Ca2V2O7 (P-1), O 1s core level, reference: IrO2, in space group 136 / DFT (r2SCAN) / binding energy from the valence band top 527.78 eV / binding energy shift -2.22 eV / initial state part of the shift -3.58 eV / screening part of the shift 1.36 eV
barium strontium tungsten oxide (Ba2SrWO6) (R-3), Sr 3d level, reference: strontium, in space group 225 / DFT (r2SCAN) / binding energy from the valence band top 130.31 eV / binding energy shift -3.89 eV / initial state part of the shift -5.57 eV / screening part of the shift 1.67 eV
wurtzite-stannite SnZnCu2S4, Sn 3d5/2 level / hybrid DFT (HSE06) / binding energy from the valence band top 483.41 eV
strontium titanium oxide (SrTiO3) (Imma), O 1s level, reference: IrO2, in space group 136 / DFT (r2SCAN) / binding energy from the valence band top 527.73 eV / binding energy shift -2.27 eV / initial state part of the shift -3.42 eV / screening part of the shift 1.15 eV
La2O2Te (I4/mmm), La 3d5/2 level / hybrid DFT (HSE06) / binding energy from the valence band top 828.10 eV
Ag2SiS3 (P21/c), S 2p3/2 level / hybrid DFT (HSE06) / binding energy from the valence band top 160.86 eV
zinc-blende MgTe, Te 3d level, reference: NiTe2, in space group 164 / DFT (r2SCAN) / binding energy from the valence band top 571.49 eV / binding energy shift -1.13 eV / initial state part of the shift -2.57 eV / screening part of the shift 1.44 eV
barium calcium sulfide (Ba2CaS3) (Immm), Ca 2p level, reference: calcium, in space group 225 / DFT (r2SCAN) / binding energy from the valence band top 345.34 eV / binding energy shift -0.86 eV / initial state part of the shift -2.68 eV / screening part of the shift 1.82 eV
skippenite (Bi2TeSe2) (R-3m), Te 3d level, reference: NiTe2, in space group 164 / DFT (r2SCAN) / binding energy from the valence band top 571.76 eV / binding energy shift -0.86 eV / initial state part of the shift -1.34 eV / screening part of the shift 0.48 eV
bismuth selenide (BiSe2) (C2/m), Se 3d level, reference: 2H-NbSe2, in space group 194 / DFT (r2SCAN) / binding energy from the valence band top 53.56 eV / binding energy shift 0.46 eV / initial state part of the shift 0.31 eV / screening part of the shift 0.14 eV
strontium niobium oxide (Sr4Nb2O9) (P63/m), O 1s level, reference: IrO2, in space group 136 / DFT (r2SCAN) / binding energy from the valence band top 527.66 eV / binding energy shift -2.34 eV / initial state part of the shift -3.85 eV / screening part of the shift 1.51 eV
Ruddlesden–Popper Sr3V2O7 (I4/mmm), Sr 3d5/2 core level / r2SCAN+U / binding energy from the valence band top 133.08 eV